First-principles data

| Compound | Symmetry | System | Functional | Result |
|---|---|---|---|---|
| tetragonal SrPd$_{2}$Al$_{2}$ | I4/mmm, No. 139 | wavelength: 633, thickness: 10 | DFT (PBEsol) | yellowness b* 21; chroma C* 22; share of sunlight that a flat surface absorbs 25 %; transmittance of daylight through a film 10 nm thick 46 %; width of the hyperbolic range of photon energy 0.00 eV; contrast of the reflectance between polarisations at 633 nm 5 points |
| rhombohedral Sc$_{2}$Cd$_{6}$SnC | R3m, No. 160 | wavelength: 532, thickness: 10 | DFT (PBEsol) | yellowness b* 2; chroma C* 4; share of sunlight that a flat surface absorbs 19 %; transmittance of daylight through a film 10 nm thick 19 %; width of the hyperbolic range of photon energy 0.00 eV; contrast of the reflectance between polarisations at 532 nm 8 points |
| hexagonal CaHgTl | P$\bar{6}$m2, No. 187 | wavelength: 633, thickness: 10 | DFT (PBEsol) | yellowness b* 11; chroma C* 14; share of sunlight that a flat surface absorbs 31 %; transmittance of daylight through a film 10 nm thick 33 %; width of the hyperbolic range of photon energy 0.31 eV; contrast of the reflectance between polarisations at 633 nm 2 points |
| tetragonal BeTeCl$_{2}$ | I$\bar{4}$m2, No. 119 | wavelength: 2480, thickness: 10 | r2SCAN+rVV10 | yellowness b* -2; chroma C* 2; share of sunlight that a flat surface absorbs 27 %; transmittance of daylight through a film 10 nm thick 95 %; width of the hyperbolic range of photon energy 1.95 eV; contrast of the reflectance between polarisations at 2480 nm 60 points |
| orthorhombic Li$_{2}$PdPt | Pnma, No. 62 | wavelength: 633, thickness: 10 | r2SCAN+rVV10 | yellowness b* 4; chroma C* 4; share of sunlight that a flat surface absorbs 36 %; transmittance of daylight through a film 10 nm thick 52 %; width of the hyperbolic range of photon energy 1.60 eV; contrast of the reflectance between polarisations at 633 nm 51 points |
| MgPtIn | F-43m | wavelength: 633, thickness: 10 | DFT (PBEsol) | yellowness b* 18; chroma C* 18; share of sunlight that a flat surface absorbs 25 %; transmittance of daylight through a film 10 nm thick 43 %; width of the hyperbolic range of photon energy 0.00 eV; contrast of the reflectance between polarisations at 633 nm 0 points |
| CsMo3S3 | P63/m | wavelength: 633, thickness: 10 | r2SCAN+rVV10 | yellowness b* -10; chroma C* 10; share of sunlight that a flat surface absorbs 66 %; transmittance of daylight through a film 10 nm thick 49 %; width of the hyperbolic range of photon energy 0.48 eV; contrast of the reflectance between polarisations at 633 nm 8 points |
| tetragonal Sr$_{3}$Nb$_{2}$O$_{7}$ | I4/mmm, No. 139 | wavelength: 633, thickness: 10 | r2SCAN+rVV10 | yellowness b* 20; chroma C* 47; share of sunlight that a flat surface absorbs 47 %; transmittance of daylight through a film 10 nm thick 93 %; width of the hyperbolic range of photon energy 0.58 eV; contrast of the reflectance between polarisations at 633 nm 56 points |